First-principles data

GeSiN2O in Cm, -0.75% equibiaxial strain in (100) by PBEsol (remark: without LO-TO splitting) → highest zone-center phonon 977 cm⁻¹
InNaO in P4/mmm by PBEsol → lattice constant a 3.348 Å, lattice constant c 4.446 Å, density 5.126 g/cm³, mean distance to the nearest neighbour 2.271 Å